Calculated properties

free-standing (011) slab of polar orthorhombic (Pca21) Hf₀.₅Zr₀.₅O₂ with 8 cation layers, polar axis c, Hf and Zr in alternate planes, with 1 NH3 taken up on each face per 37 Å² cell by r2SCAN+rVV10 (remark: not checked against measurements; it may have no barrier to the lower form; only metastable) → expansion (+) or contraction (−) of the 7–8 cation layer spacing relative to bulk (numbering starts at the face the polarization points toward) -11.3 %
free-standing (101) slab of polar orthorhombic (Pca21) ZrO₂ with 8 cation layers, polar axis c, at +3% biaxial strain, with 1 × (OH⁻ added on the positive face and H⁺ added on the negative face) per 39 Å² cell by r2SCAN+rVV10 (remark: not checked against measurements) → expansion (+) or contraction (−) of the 7–8 cation layer spacing relative to bulk (numbering starts at the face the polarization points toward) -12.6 %
isolated HfO₂(111) slab of 8 cation planes built from the cubic P-43m phase, bare, held to its symmetry by r2SCAN+rVV10 (remark: this method missed its lab check; keeps its phase only while its symmetry is held) → relative change in interlayer spacing from the bulk value for cation layers 7 and 8 (layer 1 at the face with the higher vacuum level) -1.8 %